DFT results

Crystal, Symmetry, System, Functional, Remark, Result
Ge6Si5Sn, #6, -, DFT-PBE, doubtful: the gap is so narrow that the bands may be inverted, hole effective mass m_h* harmonically averaged over directions 0.127 m_0
Cu4OS, #215, -, PBE+U, -, hole effective mass m_h* harmonically averaged over directions 0.636 m_0; stiffness matrix element C11 73.28 GPa; stiffness matrix element C12 68.87 GPa; stiffness matrix element C44 -0.13 GPa
Zn4TeSe3, P-43m, -, PBEsol+D3(BJ), -, hole effective mass m_h* harmonically averaged over directions 0.180 m_0
Ga2InN3, #36, -, DFT-PBEsol, -, hole effective mass m_h* harmonically averaged over directions 0.307 m_0; max. Γ phonon freq. (computed cell) 652.0 cm^-1
Ga2AlInO6, R3, -, PBE+D3, doubtful, hole effective mass m_h* harmonically averaged over directions 1.524 m_0
Cd3Mg4O7, #12, -, DFT-PBEsol, -, hole effective mass m_h* harmonically averaged over directions 1.196 m_0
CsKSe, #216, -, AM05, doubtful, hole effective mass m_h* harmonically averaged over directions 2.148 m_0
HfO6SiZr, #1, -, DFT-PBEsol, doubtful, hole effective mass m_h* harmonically averaged over directions 3.722 m_0
ordered Cd0.5Hg0.5ZnPBr0.25Cl0.75, #42, -, DFT (LDA), -, hole effective mass m_h* harmonically averaged over directions 0.528 m_0
ordered W0.5Mo0.5O3, #31, "2D form, 2-layer slab", r²SCAN+rVV10, -, hole effective mass m_h* harmonically averaged over directions 1.162 m_0
lead(II) bromide, #62, -, r²SCAN+rVV10, -, hole effective mass m_h* harmonically averaged over directions 1.084 m_0
ordered BeSi0.5Ge0.5As2, #82, -, DFT-PBE, -, hole effective mass m_h* harmonically averaged over directions 0.190 m_0; Hill shear modulus 54.41 GPa; Young's modulus E in the Hill approximation 130.7 GPa; max. Γ phonon freq. (computed cell) 538.9 cm^-1; mixing enthalpy with respect to I-42d BeGeAs2 and I-42d BeSiAs2 0.634 meV/atom; Hill-averaged Poisson ratio 0.201